Calculated properties

| compound | space group | theory | surface energy [J/m²] |
|---|---|---|---|
| NaCaAlF$_{6}$ (11-20) surface | P321 | r²SCAN | 0.68 |
| MnNi$_{3}$Ge$_{2}$ (11-20) surface | P6$_{3}$/mmc | r²SCAN | 1.43 |